First-principles data

With DLPNO-CCSD(T)/CBS//B3LYP-D4 plus ωB97M-V/SMD solvation, we obtain for the reaction of SiF₃(NHBH₂) with H₃PO₄ in aqueous solution to form BH₂(NH₂) and SiF₃(OP(O)(OH)₂) (1 M undissociated species in pure water, implicit solvent only) (remark: checked against only a few measurements) a Gibbs free energy of reaction at 25 °C of -32.2 kJ/mol. With ωB97M-V/C-PCM//B3LYP-D4, we obtain for the aqueous [SiH₂(OH)(BH₃)]⁻ → [BH₄]⁻ conversion by NH₂OH with release of SiH₂(OH)(ONH₂) (1 M undissociated species in pure water, implicit solvent only) (remark: checked against only a few measurements; continuum solvation is poor at so high a charge) a Gibbs free energy of reaction at 25 °C of -86.7 kJ/mol. Calculations on H₃PO₄ + Hf(OH)(OSiH₃)₃ = P(O)(OH)₂(OHf(OH)(OSiH₃)₂) + SiH₃(OH) (aqueous, forward reaction) (1 M undissociated species in pure water, implicit solvent only) with ωB97M-V/C-PCM//B3LYP-D4 (remark: checked against only a few measurements) yield a Gibbs free energy of reaction at 25 °C of 10.6 kJ/mol. With PBE0-D3(BJ)/SMD//B3LYP-D4, we obtain for the aqueous reaction H15FSi10 (SMILES F[Si]12[SiH2][SiH]3[SiH2][SiH]([SiH2][SiH]([SiH2]3)[SiH2]1)[SiH2]2) + NH2OH → H18FNOSi10 (SMILES NO[Si]1(F)[SiH2][SiH]2[SiH2][SiH]([SiH3])[SiH2][SiH]([SiH2]2)[SiH2]1) (1 M undissociated species in pure water, implicit solvent only) (remark: checked against only a few measurements) a Gibbs free energy of reaction at 25 °C of -31.6 kJ/mol.